First-principles data

compound, system, theory, work function [eV]
Mg₈Ag₆Sn, "film with its surfaces parallel to the (10-11) planes, roughly 13 angstroms thick, using the ordered phase's crystallographic axes, outermost silver atoms replaced by zinc", r²SCAN, 3.99